First-principles data

DFT-r2SCAN gives a Zr4Al5(110) slab [I4/mmm] a surface formation energy of 1.7 J/m².

DFT-r2SCAN predicts that the (210) surface of Cd2Zn2Te3Se [C2] has a surface formation energy of 0.3 J/m².

r2SCAN+rVV10 predicts that an AgMg2GaS4(102) slab [I-42m] has a surface formation energy of 0.7 J/m².

DFT-r2SCAN gives a Ru5Si3(110) slab [Pbam] a surface formation energy of 2.3 J/m².

DFT-r2SCAN gives the (001) surface of CuCdAlTe3 [C222] (remark: may be polar) a surface formation energy of 0.7 J/m².

DFT-PBEsol predicts that a V3N2(101) slab [Pmn2_1] has a surface formation energy of 2.7 J/m².

DFT-r2SCAN predicts that a Ba3ZnIn(001) slab [Pmc2_1] has a surface formation energy of 0.3 J/m².

DFT-r2SCAN gives the (001) surface of MgHg2O3 [Cmc21] a surface formation energy of 0.7 J/m².

DFT-r2SCAN gives the (332) surface of Ni2B [I4/mcm] (no spin) a surface formation energy of 2.5 J/m².

DFT-r2SCAN gives an orthorhombic CdP2(100) slab a surface formation energy of 0.5 J/m².

DFT-r2SCAN gives an YTa2N4(101) slab [Pnma] a surface formation energy of 1.7 J/m².

DFT-r2SCAN gives the (011) surface of CaNdMgTaO6 [Pc] a surface formation energy of 1.6 J/m².

r2SCAN+rVV10 gives a GdIr2Si2(103) slab [P4/nmm] a surface formation energy of 2.1 J/m².

r2SCAN+rVV10 predicts that the (001) surface of La2Y2O [P4/mmm] has a surface formation energy of 1.1 J/m².

DFT-r2SCAN gives a Co2Ge3(100) slab [C2/c] a surface formation energy of 1.2 J/m².

r2SCAN+rVV10 predicts that a Na2S(210) slab [Pnma] has a surface formation energy of 0.6 J/m².

DFT-r2SCAN predicts that the (100) surface of carlfriesite (CaTe3O8) has a surface formation energy of 0.6 J/m².

r2SCAN+rVV10 predicts that a Hg4In5Te(113) slab [C2/m] has a surface formation energy of 0.5 J/m².

DFT-r2SCAN gives a CrAs(20-23) slab [P6_3/mmc] a surface formation energy of 1.3 J/m².

DFT-r2SCAN gives a Na3AlAs2(010) slab [Ibam] a surface formation energy of 0.3 J/m².

r2SCAN+rVV10 gives a Ge2AsTe6(13-1) slab [C2/c] a surface formation energy of 0.3 J/m².

DFT-r2SCAN gives a Hf3Sn(30-31) slab [P6_3/mmc] a surface formation energy of 1.6 J/m².

DFT-r2SCAN predicts that the (001) surface of NaNbO(P2O7) [P21/c] has a surface formation energy of 0.3 J/m².

DFT-r2SCAN predicts that an Y6FeBi2(11-20) slab [P-62m] has a surface formation energy of 0.9 J/m².